Simulation summary

Task: estimate the DFT (r2SCAN) result for Ba₂TbO₃Cl (P4/nmm).
Answer: energy of formation -3.25 eV/atom